inverse perovskite Sc$_{3}$InN
functional: DFT-r2SCAN
N(E) within ~0.2 eV of E$_{F}$: 0.476 states/eV per atom
Hill shear modulus: 88.15 GPa
aggregate Young's modulus Y (VRH): 209.8 GPa
stiffness matrix element C11: 226.1 GPa
stiffness matrix element C12: 55.97 GPa
stiffness matrix element C44: 90.27 GPa

PdAgCuIn in P3m1
functional: DFT-PBE
N(E) within ~0.2 eV of E$_{F}$: 0.370 states/eV per atom

cubic ZrC, at 5 GPa
functional: DFT-PBE
N(E) within ~0.2 eV of E$_{F}$: 0.151 states/eV per atom
average Fermi velocity: 5.658 10⁵ m/s

Cs$_{2}$AgCoF$_{6}$ in Fm-3m
functional: TPSS
N(E) within ~0.2 eV of E$_{F}$: 0.978 states/eV per atom
near-E$_{F}$ spin polarization: -69.95 %
max. atomic spin moment m$_{s}$: 2.826 Bohr magnetons

NiCoO2 in R-3m, on the lattice of PtCoO2
functional: DFT-PBEsol
remark: doubtful
N(E) within ~0.2 eV of E$_{F}$: 0.779 states/eV per atom
near-E$_{F}$ spin polarization: -7.69 %

MnCoPd$_{3}$Ni$_{3}$ in P-4m2
functional: DFT-PBE
N(E) within ~0.2 eV of E$_{F}$: 0.977 states/eV per atom
near-E$_{F}$ spin polarization: -66.82 %
max. atomic spin moment m$_{s}$: 3.495 Bohr magnetons

HfTiSi$_{4}$ in Amm2, +1.5% uniaxial strain along [100]
functional: revPBE
N(E) within ~0.2 eV of E$_{F}$: 0.247 states/eV per atom
E(ε) − E(0): 2.460 meV atom⁻¹
tension-positive uniaxial stress: 3.359 GPa

HfNbCN in R3m, +1.5% uniaxial strain along [1-100]
functional: TPSS
N(E) within ~0.2 eV of E$_{F}$: 0.337 states/eV per atom
average Fermi velocity: 6.631 10⁵ m/s

SnBi$_{2}$P$_{2}$I$_{2}$ in R3m, at 1.5 GPa
functional: DFT (LDA)
N(E) within ~0.2 eV of E$_{F}$: 0.535 states/eV per atom

GePbCSn in Pmm2
functional: DFT-PBEsol
N(E) within ~0.2 eV of E$_{F}$: 0.331 states/eV per atom
average Fermi velocity: 6.522 10⁵ m/s

SrCa in Pmma
functional: DFT-PBEsol
N(E) within ~0.2 eV of E$_{F}$: 1.242 states/eV per atom
average Fermi velocity: 2.323 10⁵ m/s
Hill shear modulus: 8.40 GPa
aggregate Young's modulus Y (VRH): 21.18 GPa
Hill-averaged Poisson ratio: 0.260
longitudinal sound velocity v$_{l}$ (polycrystalline): 3.363 km s⁻¹

Bi$_{2}$RuAlO$_{6}$ in P4/mmm, at 8 GPa
functional: PBEsol+U
N(E) within ~0.2 eV of E$_{F}$: 0.391 states/eV per atom
near-E$_{F}$ spin polarization: -3.72 %
max. atomic spin moment m$_{s}$: 0.540 Bohr magnetons